With vdW-DF-cx, we obtain for Ti2WMoS2Se6 (Pmm2) (+2% biaxial strain in the (010) plane, other dimensions held) a calculated band gap of 0.00 eV.